DFT results

With DFT (PBE), we obtain for a 2D slab of MgSn5O6 (remark: doubtful) an ionisation energy of 4.65 eV.